Computed values

When CuKP4Zn (No. 43) is calculated with PBE, the magnetic moment is 0.00 μB per atom.
We ran r²SCAN on C2CaNi (No. 38) and found that its magnetic moment is 0.00 μB per atom.
We ran r²SCAN on CuGePt2 (No. 139) and found that its magnetic moment is 0.00 μB per atom.
We ran r2SCAN+rVV10 on ClP6Tl (No. 8) and found that its magnetic moment is 0.00 μB per atom.
When CrMnO4 (No. 88) is calculated with r2SCAN+U, the magnetic moment is 0.83 μB per atom. In the lab, Mn0.5Cr0.5O2 (alloy, orthorhombically distorted rutile, CaCl2 type, Pnnm) shows a saturation moment per atom of 0.107 μB.
When Al2F4O9Si4 (No. 5) is calculated with r²SCAN, the magnetic moment is 0.00 μB per atom.
When Mo6Co16Si7 (Fm-3m) is calculated with r²SCAN (remark: the magnetic order is undecided), the magnetic moment is 0.58 μB per atom.
We ran r²SCAN on AlNa5O8Si2 (No. 5) and found that its magnetic moment is 0.00 μB per atom.